When C10H10O2S2 (space group No. 15) (under biaxial strain of +1.5% in the (010) plane, other dimensions fixed) is calculated with DD-r²SCANH, the computed band-gap energy is 6.43 eV.
When C4S6 (space group No. 14) (6 GPa) is calculated with rVV10, the computed band-gap energy is 0.95 eV.
When Ba4SnGeBi4 (space group No. 8) (ε_biax = +1.2% in the (010) plane) is calculated with optPBE-vdW, the computed band-gap energy is 0.00 eV.
We ran TPSS on NiPdSn2O8 (space group Imm2) and found that its computed band-gap energy is 0.00 eV.